Computed values

compound, system, functional, remark, result
bare Mo(110), "C atom (bonded to 3 H and C; one of 3 alike) of intact adsorbed NEt3, coverage 0.89 per nm²", r2SCAN ΔSCF on r2SCAN+rVV10 geometries, not checked against measurements, "initial-state part of the C 1s shift (relative to C bonded to 3 H and C in gaseous NEt3, after adding the adsorbate-free surface's work function) 1.79 eV"
clean Cu(111) surface, "C atom (bonded to H, 2 C and Hf; one of 5 alike) of intact adsorbed HfCp(NMe2)3, surface coverage 0.67 nm⁻²", r2SCAN ΔSCF on r2SCAN+rVV10 geometries, not checked against measurements, "initial-state part of the C 1s shift (relative to C bonded to H, 2 C and Hf in gaseous HfCp(NMe2)3, after adding the adsorbate-free surface's work function) 1.80 eV"
clean Ru(0001) surface, "C atom (bonded to 3 H and Si; one of 6 alike) of intact adsorbed SiMe3(NHSiMe3), surface coverage 0.99 nm⁻²", r2SCAN ΔSCF on r2SCAN+rVV10 geometries, "not checked against measurements; at best metastable, as a reacted form is lower", "initial-state part of the C 1s shift (relative to C bonded to 3 H and Si in gaseous SiMe3(NHSiMe3), after adding the adsorbate-free surface's work function) 1.23 eV"
amorphous Al2O3 with 7.2 OH groups/nm², "C atom (bonded to 2 H and 2 F) of intact adsorbed CH2F2, surface coverage 0.90 nm⁻²", r2SCAN ΔSCF on r2SCAN+rVV10 geometries, "not checked against measurements; one small patch, and a learned potential made the glass; the surface is metastable, as it has a lower form", initial-state term of the C 1s BE shift against C with bonds to 2 H and 2 F in CH2F2 vapour 0.64 eV
bare TiN(100) surface, "C atom (in C6H18HfN3; bonded to 3 H and N; one of 6 alike) of the adsorbed product of the step Hf(NMe2)4 → Hf(NMe2)3* + NMe2*, surface coverage 0.86 nm⁻²", r2SCAN ΔSCF on r2SCAN+rVV10 geometries, not checked against measurements; the program warned about the relaxation's electronic state; the product may have lower forms, "initial-state contribution to ΔE_B(C 1s), referred to the vacuum level by adding the adsorbate-free slab's work function, relative to the C site with one N and 3 H neighbors in Hf[N(CH3)2]4(g) 0.48 eV"
bare RuAl(110) surface, "C atom (bonded to 3 H and Si; one of 6 alike) of intact adsorbed SiMe3(NHSiMe3), surface coverage 1.00 nm⁻²", r2SCAN ΔSCF on r2SCAN+rVV10 geometries, "not checked against measurements; at best metastable, as a reacted form is lower", "initial-state part of the C 1s shift (relative to C bonded to 3 H and Si in gaseous SiMe3(NHSiMe3), after adding the adsorbate-free surface's work function) 1.05 eV"
hydroxyl-covered monoclinic ZrO2(-111) with a bridging OH density of 4.5 × 10¹⁴ cm⁻², "C atom (in C2F3O2; bonded to 2 O and C) of reacted CF3COOH (split into C2F3O2 (on Zr) and H (on O)), surface coverage 0.75 nm⁻²", r2SCAN ΔSCF on r2SCAN+rVV10 geometries, not checked against measurements; other products may be lower, "C 1s chemical shift in the initial-state approximation, referenced to carbon bonded to 2 O and one C in the free CF3COOH molecule -0.53 eV"
α-cristobalite SiO2(101) with 4.9 single silanols per nm², "C atom (in C2F3O2; bonded to 2 O and C) of the adsorbed product of the step OH* + CF3COOH → O2CCF3* + H2O, coverage 0.61 per nm²", r2SCAN ΔSCF on r2SCAN+rVV10 geometries, not checked against measurements; the product may have lower forms, "C 1s chemical shift in the initial-state approximation, referenced to carbon bonded to 2 O and one C in the free CF3COOH molecule 0.34 eV"
hydroxylated h-La2O3(0001) with 10.0 OH nm⁻², "C atom (in C9H17N2Zr; bonded to 3 H and N; one of 4 alike) of the adsorbed product of the step O-H* + ZrCp(NMe2)3 → O-Zr(C5H5)(NMe2)2* + HNMe2, surface coverage 0.83 nm⁻²", r2SCAN ΔSCF on r2SCAN+rVV10 geometries, "not checked against measurements; one of several forms of this termination; the surface is metastable, as it has a lower form; the product may have lower forms", initial-state part of the C 1s shift (relative to C bonded to 3 H and N in gaseous ZrCp(NMe2)3) -0.69 eV
"Si(100)-(2×1):H,OH with one of each on every dimer and all OH along the same edge of the row", "C atom (in C4F5; bonded to 2 F and C; 1.9 Å above the adsorbate-free surface's top heavy atom) of reacted hexafluorobutadiene (split into C4F5 (on Si) and F (on Si)), surface coverage 0.85 nm⁻²", r2SCAN ΔSCF on r2SCAN+rVV10 geometries, not checked against measurements; other products may be lower, "C 1s chemical shift in the initial-state approximation, referenced to carbon bonded to 2 F and one C in the free C4F6 molecule -0.70 eV"
clean Ir(111) surface, "C atom (bonded to 3 H and Pt; C-Pt 2.05 Å) of intact adsorbed Pt(MeCp)Me3, surface coverage 0.98 nm⁻²", r2SCAN ΔSCF on r2SCAN+rVV10 geometries, not checked against measurements, "initial-state part of the C 1s shift (relative to C bonded to 3 H and Pt in gaseous Pt(MeCp)Me3, after adding the adsorbate-free surface's work function) 2.21 eV"
SiO2/4H-SiC stack with (0001) and (000-1) interfaces (model 3), C atom (bonded to 4 Si at 1.90 to 1.96 Å; 1.9 Å from the defect's centre; 1.2 Å into the 4H-SiC from the interface at the Si face (0001) of 4H-SiC) at a Si dangling bond (backed by three C) (charge 0; spin moment 1 μB; 0.7 Å into the 4H-SiC from the interface at the Si face (0001) of 4H-SiC) in a stack, PBEsol ΔSCF on HSE06 geometries, atoms' shifts narrowly missed their lab check; one small model of the interface, initial-state C 1s binding energy shift relative to the same atom in the defect-free structure 0.12 eV; final-state contribution to the C 1s core-level shift relative to the same atom without the defect -0.08 eV